Simulation summary

Crystal, System, Method, Remark, a-axis soft-mode frequency [cm⁻¹], ω_soft (E ∥ b) [cm⁻¹], Soft-mode frequency ωs in the c direction [cm⁻¹], Fractional soft-mode contribution to ε_ion along a, Fraction of the b-axis ionic permittivity due to the soft mode, Relative weight of the soft mode in the phonon part of the permittivity (E ∥ c)
rutile TiO2 codoped with 1 Y_Ti and 1 Ta_Ti per 16 f.u., "minimum-energy configuration among those examined, no residual stress, sp. gr. Cm, rutile parent-cell axes (a ≤ b)", DFT-LDA, "the same calculation in r2SCAN+rVV10 missed its lab check; the rutile cell can't hold a distortion that may lower it; functionals disagree on how polar it is; the cell is polar, so this may be a frozen ferroelectric's response; undoped rutile TiO2 comes out much too soft", 28, 28, 40, 0.51, 0.51, 0.86
r-TiO2 (rutile phase), "(101) film clamped to the lattice of SnO2, space group Pc, the ideal rutile cell's axes", DFT (PBEsol), "the same calculation in r2SCAN+rVV10 missed its lab check; the cell is polar, so this may be a frozen ferroelectric's response; r2SCAN+rVV10 missed a lab check of how strain shifts anatase's soft mode; undoped rutile TiO2 comes out much too soft", 127, 239, 127, 0.73, 0.84, 0.84
perovskite SrTiO3 with 1 Mg_Ti and 2 Nb_Ti substitutions in 4 formula units, "lowest-energy configuration found, zero stress, space group P1, pseudocubic axes with a ≤ b ≤ c", r2SCAN+rVV10, "this method missed its lab check; functionals disagree on how polar it is; the cell is polar, so this may be a frozen ferroelectric's response; omits the quantum motion that keeps real SrTiO3 non-polar", 48, 35, 35, 0.26, 0.20, 0.11
perovskite SrTiO3 with 1 Ba for Sr in 4 formula units, "(001) film clamped to the lattice of SrRuO3, space group Pm, pseudocubic axes a ≤ b", r2SCAN+rVV10, "this method missed its lab check; for one orientation of the dopants; the cell is polar, so this may be a frozen ferroelectric's response; r2SCAN+rVV10 missed a lab check of how strain shifts anatase's soft mode; omits the quantum motion that keeps real SrTiO3 non-polar", 42, 42, 50, 0.57, 0.57, 0.15
layered Ruddlesden-Popper perovskite Sr3Hf2O7, "sp. gr. Cmc21, zero external stress, indexed on the ideal Ruddlesden-Popper cell, b ≥ a", r2SCAN+rVV10, this method missed its lab check, 124, 124, 151, 0.18, 0.18, 0.17
rutile TiO2 with 1 Al for Ti and 1 F for O in 8 formula units, "lowest arrangement found, (110) film at +2% biaxial strain, space group P1, the ideal rutile cell's axes a ≤ b", DFT-LDA, "the same calculation in r2SCAN+rVV10 missed its lab check; the cell is polar, so this may be a frozen ferroelectric's response; r2SCAN+rVV10 missed a lab check of how strain shifts anatase's soft mode; undoped rutile TiO2 comes out much too soft", 54, 54, 54, 0.49, 0.41, 0.37
Mg-doped anatase TiO2 (1 Mg substituting for Ti and 1 interstitial Mg per 16 formula units), "stress-free orthorhombic cell (Pmm2), most stable ordering examined, axes of the anatase prototype with a ≤ b", DFT (PBEsol), "the same calculation in r2SCAN+rVV10 missed its lab check; the cell is polar, so this may be a frozen ferroelectric's response", 44, 165, 332, 0.54, 0.21, 0.64
perovskite CaZrO3, "stress-free, space group Pnma, pseudocubic axes a ≤ b ≤ c", DFT (PBEsol), the same calculation in r2SCAN+rVV10 missed its lab check, 87, 174, 174, 0.61, 0.17, 0.17
perovskite phase of SrTiO3, "(110) film at +1% biaxial strain, space group Cc, pseudocubic axes a ≤ b", DFT-LDA, "the same calculation in r2SCAN+rVV10 missed its lab check; the cell is polar, so this may be a frozen ferroelectric's response; r2SCAN+rVV10 missed a lab check of how strain shifts anatase's soft mode; omits the quantum motion that keeps real SrTiO3 non-polar", 53, 53, 29, 0.31, 0.31, 0.48
4-formula-unit SrTiO3 perovskite supercell with 1 Ba substituted for Sr, "pseudomorphic (001) layer, equibiaxial strain -1%, crystal symmetry P4mm, pseudocubic axis convention a ≤ b", r2SCAN+rVV10, "this method missed its lab check; for one orientation of the dopants; the cell is polar, so this may be a frozen ferroelectric's response; r2SCAN+rVV10 missed a lab check of how strain shifts anatase's soft mode; omits the quantum motion that keeps real SrTiO3 non-polar", 72, 72, 132, 0.17, 0.17, 0.12
Si-doped rutile TiO2 (1 Si replacing Ti in 8 formula units), "(001) epilayer with 0% strain along both in-plane directions, space group C2/m, axes as in undistorted rutile, ordered a ≤ b", r2SCAN+rVV10, this method missed its lab check; r2SCAN+rVV10 missed a lab check of how strain shifts anatase's soft mode; undoped rutile TiO2 comes out much too soft, 171, 171, 125, 0.24, 0.24, 0.37
rutile TiO2/HfO2 (101) superlattice, "stacking: 2/1 cation planes, applied stress: none, space group: P21/c, reference axes: ideal rutile cell", DFT (PBEsol), the same calculation in r2SCAN+rVV10 missed its lab check; the rutile cell can't hold a distortion that may lower it; undoped rutile TiO2 comes out much too soft, 64, 46, 64, 0.25, 0.69, 0.46
4-formula-unit SrTiO3 perovskite supercell with 1 Hf substituted for Ti, "(001) epitaxial film at a biaxial misfit strain of +1%, P1 phase, pseudocubic axes chosen so that a ≤ b", DFT-LDA, "the same calculation in r2SCAN+rVV10 missed its lab check; for one orientation of the dopants; the cell is polar, so this may be a frozen ferroelectric's response; r2SCAN+rVV10 missed a lab check of how strain shifts anatase's soft mode; omits the quantum motion that keeps real SrTiO3 non-polar", 140, 42, 123, 0.16, 0.17, 0.13
anatase TiO2 supercell of 16 formula units with 1 Ba substituting for Ti and 2 F for O, "most stable of the configurations tested, unstressed P-4m2 structure, axes as in ideal anatase with a ≤ b", DFT-LDA, the same calculation in r2SCAN+rVV10 missed its lab check, 241, 241, 310, 0.12, 0.12, 0.47
8-formula-unit CaTiO3 perovskite supercell with 5 Sn substituted for Ti, "P1, one SQS, σij = 0, pseudocubic frame with a ≤ b ≤ c", DFT-LDA, "the same calculation in r2SCAN+rVV10 missed its lab check; the cell is polar, so this may be a frozen ferroelectric's response", 111, 211, 215, 0.22, 0.12, 0.09
Be-substituted rocksalt MgO (1 Be_Mg per 16-f.u. cell), "(111) film at +2% biaxial strain, space group Cm, pseudocubic axes a ≤ b ≤ c", DFT (PBEsol), the same calculation in r2SCAN+rVV10 missed its lab check; r2SCAN+rVV10 missed a lab check of how strain shifts anatase's soft mode, 348, 348, 348, 0.19, 0.17, 0.17